MoS2, recoiling Mo atom, 2H polytype, bonded to 6 S, 150-atom cell at 0 K, at r2SCAN+rVV10's lattice, kicked along [-1 0.5 0.5 0.29], 24° from pointing at a bonded neighbour, on a line that passes 1.0 Å from the S atom 2.2 Å ahead by r2SCAN molecular dynamics (remark: not checked against measurements; from the kinematics of one head-on collision with a free atom) => minimum incident Xe ion energy to transfer the threshold displacement energy (any surviving defect) 20.2 eV, knock-on threshold E_th (incident electron energy, any stable defect) 557 keV
ordered In0.5Ga0.5As, primary knock-on arsenic atom, CuAu-type ordered zinc blende, 2 Ga + 2 In nearest neighbours, 144-atom supercell, 0 K, PKA along [1 -0.47 -0.69], 56° from the nearest bond, impact parameter 1.2 Å to the In atom 4.8 Å ahead along the path by r2SCAN molecular dynamics (remark: not checked against measurements; from the kinematics of one head-on collision with a free atom) => minimum incident Xe ion energy to transfer the threshold displacement energy (any surviving defect) 13.5 eV, knock-on threshold E_th (incident electron energy, any stable defect) 324 keV